With anisotropic Eliashberg theory in r2SCAN, we obtain for orthorhombic titanium indium oxide (Ti3InO) in Cmcm a Tc (anisotropic Eliashberg, r2SCAN, any SOC correction included) of 0.0 K.
Calculations on rhombohedral InGaAsP in R3m with MPB, on r2SCAN with the gap of HSE06 yield a min. pitch of two adjacent waveguides operating at 1550 nm of 1080 nm.
With HSE06+D3, we obtain for chalcopyrite CdSnP2 in I-42d a total magnetic moment per atom of 0.00 Bohr magnetons per atom.
With r2SCAN+rVV10, we obtain for the (111) face of tetragonal zirconium silicide (Zr2Si) in I4/mcm a work function φ of 3.74 eV.
Calculations on HfTi3C4 in R-3m with r2SCAN yield a theoretical density of 7.15 g/cm^3, an E_compound − E_competing phases of 38 meV atom⁻¹, a cohesive energy of the solid of 7.33 eV/atom and an electronic DOS g(EF) of 0.13 per eV per atom.
With r2SCAN, we obtain for orthorhombic zinc beryllium sulfide (ZnBe2S3) in Fdd2 a r2SCAN electronic dielectric constant of 5.14.
Calculations on thallium purple bronze TlMo6O17 with r2SCAN yield a cell volume per atom of 15.6 Å³/atom.
Calculations on monoclinic InAlSeS2 in Cc with r2SCAN yield a shear modulus of 19 GPa and an E-modulus of 46 GPa.
With G₀W₀@r2SCAN, we obtain for tetragonal scandium molybdenum oxide (Sc2MoO6) in P4_2/mnm a calculated direct–fundamental quasiparticle gap difference (G₀W₀, electron–hole interaction neglected) of 0.00 eV.
Calculations on the (010) face of triclinic lanthanum tantalum tungsten oxide (La7Ta3W4O30) in P-1 with r2SCAN yield a specific surface energy of 0.53 J/m2.
With r2SCAN, we obtain for rhombohedral La2PSe in R-3m a theoretical density of 5.71 g/cm^3, an E_compound − E_competing phases of -12 meV atom⁻¹, a cohesive energy of the solid of 5.56 eV/atom and an electronic DOS g(EF) of 0.40 per eV per atom.
Calculations on Mg2TeSe in R3m (temperature: 300, mass of: Mg, mass: 112.4) with Boltzmann equation in r2SCAN+rVV10, with Mg's mass set to 112.4 yield a wave-like tunneling fraction of the lattice thermal conductivity at 300 K from the Boltzmann transport equation in r2SCAN with the mass of one element altered of 1.00 %, a relative weight of four-phonon processes in the scattering of heat-conducting phonons at 300 K after changing the mass of one atomic species (r2SCAN Boltzmann transport) of 14.0 %, a mean free path Λ50 at which the normalized cumulative κ_lat reaches 0.5 (r²SCAN BTE, one element's mass modified, T = 300 K) of 79.2 nm, a r2SCAN phonon thermal conductivity in the a direction at 300 K from Boltzmann transport theory with one element's mass artificially altered of 7.54 W/(m·K), a κl,b (300 K, BTE, r2SCAN, mass substitution on one element) of 7.54 W/(m·K) and a phonon thermal conductivity in the c direction at 300 K from the BTE with r2SCAN force constants and one element assigned a different mass of 6.73 W/(m·K).
With Meep, on r2SCAN with the gap of HSE06, we obtain for monoclinic chromium fluoride (Cr2F5) in C2/c a 365 nm extinction ratio as a wire-grid polarizer of 1.7 dB and a wire-grid polarizer transmittance at 365 nm of 86 %.
Calculations on rhombohedral Sr2SCl2 in R-3m with HSE06+D3 yield a cell volume per atom of 28.6 Å³/atom.
With r2SCAN, we obtain for tetragonal tantalum molybdenum nitride (TaMoN) in P4/nmm a ⟨ε2^inter⟩ (λ = 800–2500 nm) of 17.0, a mean absorption cross section per unit volume of a small sphere in water at wavelengths from 700 to 1350 nm of 3.27 μm² per μm³ and a mean absorption cross section per unit volume of a small sphere in water at wavelengths from 400 to 700 nm of 12.4 μm² per μm³.
With r2SCAN, we obtain for the (221) face of cubic scandium iridium boride (ScIr3B) in Pm-3m a specific surface energy of 2.30 J/m2.
With r2SCAN+U, we obtain for double perovskite LiLa2NbO6 (no spin) a theoretical density of 6.10 g/cm^3.
Calculations on trigonal lanthanum silver zinc arsenide (LaAgZnAs2) in P3m1 with TASK yield a calculated band gap Eg of 0.98 eV.
Calculations on tetragonal Ag2MgGeSe4 in I-4 with AMSET without the carriers' screening of phonons (r2SCAN's bands fitted to HSE06's, with spin-orbit coupling) yield an electron mobility at 600 K (AMSET) of 134 cm2/V·s, a peak n-type thermoelectric power factor S²σ at 600 K from AMSET of 4.7 μW/(cm K²), a Seebeck coefficient calculated with AMSET at 600 K and an electron concentration of 10¹⁹ cm⁻³ of -171 uV/K, a zT_max (n-type, 600 K, assumed κ_lat) of 0.24, an electron drift mobility along the second-best axis at T = 600 K from AMSET of 128 cm2/V·s and an electron POP scattering rate at 600 K (undoped crystal) of 64.7 per ps.
With r2SCAN, we obtain for Ca4Pd3 in I-43d (no spin) a cell volume per atom of 24.6 Å³/atom.
Calculations on trigonal magnesium indium sulfide (Mg2In2S5) in P-3m1 with HSE06 yield a calculated smallest valence-to-conduction band separation at the same k-point of 2.13 eV and a calculated fundamental gap including spin–orbit effects of 2.10 eV.
Calculations on orthorhombic iron boride (FeB2) in Pnma with HSE06 yield a phonon thermal conductivity along a at 300 K from the BTE with HSE06 force constants of 55.05 W/(m·K), a lattice thermal conductivity κb at 300 K from HSE06 BTE calculations of 57.29 W/(m·K), a HSE06 κph(300 K) along the crystallographic c axis from the Peierls–Boltzmann equation of 52.63 W/(m·K), a phonon mean free path at which the normalized cumulative κL reaches 0.5 (BTE with HSE06, T = 300 K) of 78.6 nm, an average lattice thermal conductivity without isotope scattering at 300 K from the Boltzmann transport equation using HSE06 of 57.90 W/(m·K) and a four-phonon scattering rate normalized to the total rate for heat-carrying phonons at 300 K (BTE at the HSE06 level) of 1.8 %.
With r2SCAN, we obtain for CaIn in Pm-3m (spin-orbit: if heavy) a logarithmic moment ω_log of the Eliashberg spectral function at the r2SCAN level, after any spin-orbit correction of 6.3 meV, a defect-free London length λL calculated with r2SCAN, including the spin-orbit correction if any of 39 nm, a ξ0 (clean limit, r2SCAN + any SOC correction) of 1213 nm and a λep⟨(ħω)²⟩ in r²SCAN, including any correction for spin–orbit coupling of 54 meV².
Calculations on cubic hafnium phosphide (HfP) in Fm-3m with anisotropic Eliashberg theory in r2SCAN yield an anisotropic Eliashberg Tc (r2SCAN) of 5.4 K.